Simulation summary

monoclinic V3Mg2O8 [C2/m, No. 12], (100) slab, 14.6 Å film by r2SCAN => magnetic moment 0.18 μB per atom
tetragonal AlMn2Si [P4/mmm, No. 123] by HSE06 => magnetic moment 0.72 μB per atom
orthorhombic Fe2VC [Pna2_1, No. 33] by PBEsol => magnetic moment 0.28 μB per atom
rhombohedral CuCoO3 [R-3, No. 148], (11-20) slab, 9.7 Å film by HSE06 => magnetic moment 0.30 μB per atom
orthorhombic NiTeO4 [Imma, No. 74], (110) slab, 4.3 Å film by HISS (remark: not the ground state) => magnetic moment 0.33 μB per atom
monoclinic GaZnFe4 [C2/m, No. 12], (110) slab, 3.5 Å film by BEEF-vdW => magnetic moment 1.81 μB per atom
La, (0001)-oriented slab, about 15 Å thick, with Ce for the outermost La by PBEsol => magnetic moment 0.34 μB per atom
cubic GaNiPtRh [F-43m, No. 216], (110) slab, 6.3 Å film by N12 => magnetic moment 0.28 μB per atom
monoclinic SnCo2Ge [P2_1/c, No. 14], (001) slab, 5.4 Å film by r2SCAN => magnetic moment 0.75 μB per atom
cubic FeCrTa2 [Pm-3m, No. 221] by PBEsol (remark: doubtful) => magnetic moment 0.03 μB per atom
hexagonal Mn2RbCsBr6 [P-6m2, No. 187] by WC (remark: not the ground state) => magnetic moment 1.00 μB per atom
rhombohedral Fe4Mn [R-3m, No. 166], (0001) slab, 8.0 Å film by HSE06 => magnetic moment 3.00 μB per atom